Ru2HfGa (space group P4/mmm, #123) by DFT (r2SCAN) -> states at the Fermi level 0.46 per eV per atom